{"compound": "Ti7Nb3Ga3Sb3", "space_group": "P-62m", "system": "Al substituting for Sb, 1 in 6", "method": "DFT-r2SCAN", "substitutional energy [eV]": 0.37}
{"compound": "Ta3WO6", "space_group": "R3", "system": "substitutional vanadium impurity at the Ta site (site 3 of 3), 1 of 12 replaced", "method": "DFT-HSE06", "remark": "doubtful", "substitutional energy [eV]": -3.85}
{"compound": "Ca2SnGeTe4", "space_group": "P2/m", "system": "substitutional Pb impurity at the Sn site, 1 of 4 replaced", "method": "optB88-vdW", "remark": "doubtful: it includes the strain energy of another functional's geometry", "substitutional energy [eV]": -0.26}
{"compound": "4Ha-TaSe2", "system": "substitutional Cl impurity at the Se site (site 1 of 4), 1 of 24 replaced", "method": "PET-OMAD-S (machine-learned potential)", "remark": "doubtful: it includes the strain energy of another functional's geometry", "substitutional energy [eV]": -0.75}
{"compound": "Pt3Sn2", "space_group": "Cmcm", "system": "In substituting for Sn (7-fold site), 1 in 12", "method": "DFT-PBEsol", "substitutional energy [eV]": 0.39}
{"compound": "TiGeO4", "space_group": "P2_12_12", "system": "substitutional Ga impurity at the Ge site, 1 of 8 replaced", "method": "mBEEF", "remark": "doubtful: it includes the strain energy of another functional's geometry", "substitutional energy [eV]": 1.37}
{"compound": "Ba3Sr3AgZn2", "space_group": "P31m", "system": "substitutional Ga impurity at the Zn site, 1 of 6 replaced", "method": "DFT-HSE06", "substitutional energy [eV]": -0.51}
{"compound": "Mg3WN4", "space_group": "Pmn2_1", "system": "substitutional vanadium impurity at the W site, 1 of 4 replaced", "method": "DFT-r2SCAN", "substitutional energy [eV]": 1.52}
{"compound": "BiSb5S2Te7", "space_group": "P1", "system": "substitutional Sn impurity at the Sb site (site 2 of 5), 1 of 10 replaced", "method": "MS1", "remark": "doubtful: it includes the strain energy of another functional's geometry", "substitutional energy [eV]": -0.08}
{"compound": "Cu5Si", "space_group": "Cm", "system": "Ge substituting for Si, 1 in 6", "method": "PET-MAD-S 1.6 (machine-learned potential)", "substitutional energy [eV]": 0.53}
{"compound": "BaCu", "space_group": "R-3m", "system": "substitutional Y impurity at the Ba site, 1 of 14 replaced", "method": "DFT-HSE06", "remark": "doubtful: the cell isn't fully relaxed", "substitutional energy [eV]": 0.42}
{"compound": "CsRbAg2HfSe4", "space_group": "P2", "system": "Bi substituting for Hf, 1 in 4", "method": "r2SCAN+D3(BJ)-ATM", "substitutional energy [eV]": 5.19}
{"compound": "chalcopyrite AgAlTe2", "system": "substitutional Fe impurity at the Al site, 1 of 8 replaced", "method": "DFT-HSE06", "substitutional energy [eV]": 1.39}
{"compound": "NiAs-type TiSe", "system": "substitutional vanadium impurity at the Ti site, 1 of 18 replaced", "method": "DFT-HSE06", "substitutional energy [eV]": 1.27}
{"compound": "chalcopyrite CuInSe2", "space_group": "I-42d", "system": "Na substituting for In, 1 in 8", "method": "DFT-HSE06", "remark": "doubtful: it includes the strain energy of another functional's geometry", "substitutional energy [eV]": 1.38}
{"compound": "Cu2Al3", "space_group": "P-3m1", "system": "Cd substituting for Cu, 1 in 12", "method": "PBEsol+D3(BJ)", "remark": "doubtful: it includes the strain energy of another functional's geometry", "substitutional energy [eV]": 1.93}
{"compound": "InGa3Te3Se", "space_group": "P3m1", "system": "substitutional S impurity at the Se site, 1 of 4 replaced", "method": "SevenNet-0+D3(BJ) (machine-learned potential)", "substitutional energy [eV]": -0.14}
{"compound": "wurtzite-stannite Cu2ZnGeS4", "space_group": "Pmn21", "system": "Te substituting for S (site 2 of 3), 1 in 16", "method": "DFT-HSE06", "substitutional energy [eV]": 1.12}
{"compound": "stannite Cu2HgSnSe4", "system": "substitutional Pt impurity at the Cu site, 1 of 8 replaced", "method": "PET-OMat-S (machine-learned potential)", "substitutional energy [eV]": 1.01}
{"compound": "Hg2Zn4SeTe5", "space_group": "Cm", "system": "substitutional Al impurity at the Hg site (next to 2 Se and 2 Te), 1 of 6 replaced", "method": "DFT-r2SCAN", "remark": "doubtful", "substitutional energy [eV]": -0.25}
{"compound": "PtPd5GeSi2", "space_group": "Amm2", "system": "Cd substituting for Pd (site 3 of 3), 1 in 20", "method": "optPBE-vdW", "remark": "doubtful: it includes the strain energy of another functional's geometry", "substitutional energy [eV]": 1.10}
{"compound": "Ti5Pt3", "space_group": "Cmmm", "system": "substitutional Zn impurity at the Pt site (next to 4 Pt and 8 Ti), 1 of 12 replaced", "method": "DFT-HSE06", "substitutional energy [eV]": 1.53}
{"compound": "TiSiC2", "space_group": "P3m1", "system": "substitutional Al impurity at the Si site, 1 of 9 replaced", "method": "PET-OMat-S (machine-learned potential)", "substitutional energy [eV]": 0.58}
{"compound": "Ni6CuIn5", "space_group": "P-6m2", "system": "substitutional Zn impurity at the In site (site 2 of 4), 1 of 15 replaced", "method": "DFT-PBEsol", "substitutional energy [eV]": 0.11}